MgZn2O3 (I-4m2), +1% biaxial strain in the (001) plane / rigid-ion Morse (force field) / volume 11.8 Å³/atom